Calculated properties

Formula & Symmetry & Case & Method & Remark & Result \\
\hline
reaction Mo((CH3)3CN)2(N(CH3)2)2* → Mo((CH3)3CN)(N(CH3)2)2* + (CH3)3CN* on Mo(321) precovered with 3.0 N(CH3)2 per nm² & - & cell cross-section 1.67 nm^2 & harmonic transition-state theory on r²SCAN+rVV10//rev-vdW-DF2 & the same calculation in rev-vdW-DF2 missed its lab check on clean surfaces' barriers; the program warned about an electronic state; an adsorbed state may be short-lived; the saddle has no imaginary mode on a rigid slab; may be too fast, as any rise to the separated fragments isn't counted & 200 °C forward rate constant, log10(k/s⁻¹) -1.8; 300 °C forward rate constant, log10(k/s⁻¹) -0.7; 400 °C forward rate constant, log10(k/s⁻¹) 0.1 \\
HCl(ads) → Cl(ads) + H(ads) on Ru(0001) with 6.9 Cl atoms per nm² preadsorbed & - & cell cross-section 1.02 nm^2 & optB88-vdW//rev-vdW-DF2 & the same calculation in rev-vdW-DF2 missed its lab check on clean surfaces' barriers; the saddle is mainly another motion than the bond's breaking & transition-state energy relative to the separately adsorbed products 0.95 eV \\
monoclinic HfO2 & P21/c & Sr on Hf's site next to interstitial Li, net spin 1 μB at charge +2 and 0 μB at charge +1 & HISS & - & generalized coordinate change ΔQ, charge states +2/+1 3.43 amu^½ Å; peak atomic displacement for the +2/+1 charge-state pair 0.26 Å \\
restructured variant of non-crystalline Si$_{3}$N$_{4}$ carrying both NH and F & - & one impact of a neutral 5 eV O atom, normal-incidence trajectory, lateral offset 1.77 Å from H (0.7 Å above top) and 1.30 Å from N (at top), T = 0 K, depths from the top host atom (positive into the slab) & r²SCAN molecular dynamics & one trajectory, not a mean; a learned potential made the glass & projectile depth at 44.6 fs 0.18 Å; projectile depth at 60.2 fs -0.08 Å; projectile depth at 86.2 fs -0.32 Å; projectile depth at 125.1 fs -0.54 Å; projectile depth at 190.5 fs -0.18 Å; projectile depth at 231.2 fs 0.00 Å \\
NH$_{2}$O⁻ etching of the Si–As bond of SiH$_{2}$(OH)–AsH$_{2}$ in water, a cluster representation of arsenic-doped silicon & - & 1 M etchant, 3 more waters treated explicitly, associative channel & r²SCAN-D4/SMD//B3LYP-D4 & this method missed its lab check; in ωB97M-V/SMD it lies below a neighboring minimum, so is no barrier from that side & Gibbs energy at 25 °C of the second transition state, where the silicon–arsenic bond breaks, referenced to infinitely separated reactants -5.5 kJ mol⁻¹ \\
bilayer of WSSe (S-W-Se from the bottom) on WSSe (Se-W-S from the bottom) with its upper layer shifted 5/12 of the cell's long diagonal from AbA AbA stacking & - & under a vertical pressure of 2 GPa, sites lettered from the bottom, anions in capitals, AbA BcB is at 1/3 & r²SCAN+rVV10 & not checked against measurements & enthalpy relative to AbA BcB stacking 14.94 meV per unit cell; vdW gap d$_{vdW}$ (atomic plane to atomic plane) 2.946 Å; electrostatic potential offset between vacuum plateaus (top minus bottom) -62.2 mV \\
slab model of the monoclinic ZrO$_{2}$ ($\bar{1}$11) surface (P21/c, free-standing, 6 cation layers) & - & both faces carrying 2 H$_{2}$O each, Gd-doped (2 Gd for Zr, 1 V_O) per 44 Å² cell, dopants in the middle of the film & LDA on r²SCAN+rVV10 geometries & not checked against measurements; sensitive to the arrangement of H & absolute value of the change in the vacuum potential jump on dopant incorporation 0.43 eV \\
Ir(111) slab with a p(2×2) array of O adatoms in threefold fcc positions (¼ monolayer) & - & F atom (in C4F5; bonded to C; F-C 1.37 Å; one of 4 alike) of reacted hexafluorobutadiene (split into F (on Ir) and C4F5 (on Ir and O)), surface concentration Γ = 0.98 nm⁻² & PBEsol ΔSCF on r²SCAN+rVV10 geometries & not checked against measurements; other products may be lower & core-level F 1s binding-energy shift (relative to F bonded to C in gaseous C4F6, a weighted mean over 6 such atoms, after adding the adsorbate-free surface's work function) -3.25 eV \\